Calculated properties

When Ca3Bi2 (#167) is calculated with r²SCAN+rVV10, the convex hull distance ΔE_hull is 103 meV atom⁻¹, the cohesive energy is 3.30 eV atom⁻¹, the calculated density is 4.64 g/cc and the energy of formation including the spin-orbit interaction is -0.933 eV atom⁻¹. Measurements on Ca3Bi2 (phase not stated) find a formation enthalpy of -126 kcal/mol (298 K).

We ran r²SCAN+rVV10 on SbNS (#14) and found that its Bader volume averaged over Sb sites is 30.3 Å3, its Bader volume averaged over N sites is 18.8 Å3 and its Bader volume averaged over S sites is 32.4 Å3.

We ran r²SCAN on ThCr2Si2-type SrCo2Si2 and found that its interband imaginary permittivity ε″ at 3 eV is 9.9 and its interband imaginary permittivity ε″ at 5 eV is 6.7.

When hexagonal CoO is calculated with GW (G0W0@r²SCAN), the theoretical minimum vertical gap between the valence and conduction bands is 1.05 eV, the theoretical band gap including spin-orbit coupling is 1.04 eV, the quasiparticle weight at the valence band maximum is 0.64 and the QP weight at the CBM is 0.78.

We ran r²SCAN on CaMg2Cu (#63) and found that its elastic shear modulus is 21.0 GPa, its E is 53.8 GPa, its ν is 0.28, its calculated density is 2.76 g/cc, its inverse volume compressibility is 40.4 GPa and its universal anisotropic index is 1.2.

We ran r²SCAN on Sc4Rh2Cu (R-3m) and found that its theoretical VBM–CBM gap is 0.0 eV.

When LaIrP2 (#166) is calculated with r²SCAN, the mean energy of the filled phosphorus 3p states measured from the Fermi level is -4.14 eV.

We ran r²SCAN+rVV10 on La6As3P2Te (#12) and found that its occupation n_5d per La atom is 1.9, its occupation n_4f per La atom is 0.2, its mean energy of the filled lanthanum 4f states measured from the Fermi level is -1.97 eV, its occupation n_4s per As atom is 1.5, its mean energy of the filled arsenic 4s states measured from the Fermi level is -10.22 eV and its occupation n_4p per As atom is 3.8.